Calculated properties

At the harmonic transition-state theory on r²SCAN+rVV10//rev-vdW-DF2 level, cleavage of one Al–CH3CH(CH2)CH3 bond in adsorbed Al(CH3CH(CH2)CH3)3 to give Al(CH3CH(CH2)CH3)2* + CH3CH(CH2)CH3* on the mixed-terminated (Al/Sc) Al3Sc(111) slab precovered by 6.9 Cl atoms per nm² (2.03 nm² of surface per periodic cell) (remark: the same calculation in rev-vdW-DF2 missed its lab check on clean surfaces' barriers; the layer rearranges into a higher form than its reference, and a lower one may exist; any barrier to entering the layer is left out; may be too fast, as any rise to the separated fragments isn't counted) shows a log10(s_r) at 300 °C, with s_r the reactive sticking coefficient without blocking by the layer of -7.1.
According to harmonic transition-state theory on rev-vdW-DF2, the reaction SiH2I2* → SiH2I* + I* on Si-terminated TaSi2(10-12) precovered with 7.9 CH3O per nm² (1.53 nm² of surface per periodic cell) (remark: this method missed its lab check on clean surfaces' barriers; the surface itself rearranges; the layer rearranges into a lower form than its reference; an adsorbed state may be short-lived; it may split as it lands; the layer has a lower arrangement that the search missed; counts from the reactant's rearranged layer; the top may be too high, as its layer is in a higher form than the reactant's; the search may have missed a lower arrangement of the layer; may include a further rebuilding of the surface; the barrier may be far too high, as the top wasn't joined to the reactant; no saddle, as the path falls straight to the products; further bonds break past the saddle) has a log10(k_1/s⁻¹), forward step, T = 200 °C of -1.2, a log10(k_1/s⁻¹), forward step, T = 300 °C of 1.0 and a log10(k_1/s⁻¹), forward step, T = 400 °C of 2.5.
According to HSE06-D3(BJ)//r²SCAN+rVV10 with a ωB97M-V cluster correction, the reaction Si-O-H* + ZrCl4 → Si-O-ZrCl3* + HCl (next cycle's ligand exchange; following O-H* + SiCl4 → O-SiCl3* + HCl and then O-SiCl3* + H2O → O-SiCl2(OH)* + HCl and then O-SiCl2(OH)* + H2O → O-SiCl(OH)2* + HCl and then O-SiCl(OH)2* + H2O → O-Si(OH)3* + HCl; the grafted Si is bonded to one O of the surface) on α-cristobalite SiO2(101) with 4.9 single silanols per nm² (1.63 nm² cell) (remark: not checked against measurements) has an energy change on reactant adsorption (adsorbed minus separated) of -1.66 eV, an energy of reaction ΔE_r (reactants and products both separated) of -0.78 eV, a reaction energy from isolated reactants to adsorbed products (before desorption) of -1.07 eV and a ΔE_des (gaseous product) of 0.29 eV.
According to PBEsol ΔSCF on r²SCAN+rVV10 geometries, an N atom (in a molecule with no bond to the surface; bonded to 2 C and Hf; accepting an H bond from O; one of 4 alike) of intact adsorbed Hf(NEtMe)4 on hydroxylated α-Al2O3(0001), with 15.3 bridging OH per nm² (coverage 0.73 per nm²) (remark: not checked against measurements) has a N 1s binding energy shift vs. N bound to 2 C and Hf in gaseous TEMAH of -0.55 eV.